## trigonal Mg₃P₂ (trimagnesium diphosphide) in P3̄m1, No. 164
r²SCAN results
net moment: 0.00 μB/atom